DFT results

Within DFT (PBEsol), InNiNb4C2 (P-6m2, hexagonal) is found to have an energy of formation of -0.43 eV/atom.
The (100) surface of SnPd2Ca (Pmmn, orthorhombic) (slab thickness = 11.4 Å) was studied in DFT (PBEsol), where its density of states within about 0.2 eV of the Fermi level equals 0.436 states/eV per atom.
Within r2SCAN meta-GGA, the (11-20) surface of Zr2NaAsTe2 (R-3m, rhombohedral) (slab thickness = 5.9 Å) is found to have a density of states within about 0.2 eV of the Fermi level of 0.351 states/eV per atom.
V5Ba5O14 (P-3m1, trigonal) was studied in TM (remark: doubtful: it includes the strain energy of another functional's geometry), where its energy of formation equals -2.80 eV/atom.